compound; system; method; remark; log10 of the equilibrium fractional coverage by the intact molecule at 250 °C, ignoring reactions
amorphous SiO2 with 4.1 OH/nm²; "(1-ethyl-1,4-cyclohexadiene)(ethylbenzene)ruthenium adsorbed on a full inhibitor layer of trimethoxy(propyl)silane (bound by Si(nPr)(OMe)3 + H* → SiC5H13O2* + CH4O; 2.8 per nm²), less one molecule per cell,, 1.45 nm² surface unit cell, gas-phase pressure of 10 Pa"; transition-state theory on rev-vdW-DF2//r²SCAN+rVV10; "not checked against measurements; one patch of a glass that a learned potential made; the slab has a lower form; with estimated vibrations"; -7.4